DFT results

[HSE06 (partly with r2SCAN force constants) + T-matrix and Boltzmann transport] ZnInGaO4 [#160], Sb atom occupying an In lattice site, modeled as ordered, 1 x 10^20 defects per cm^3 of charge +2, ignoring phonon scattering by free carriers, mean over all directions (remark: the same calculation in r2SCAN missed its lab check on dopants that give free carriers; the defect's scattering is probably a little low; the real, disordered material conducts heat much less well): κL (300 K, boundary MFP 20 nm) = 5.38 W/mK, κL (300 K, boundary MFP 100 nm) = 9.51 W/mK, κL (300 K, boundary MFP 1000 nm) = 16.2 W/mK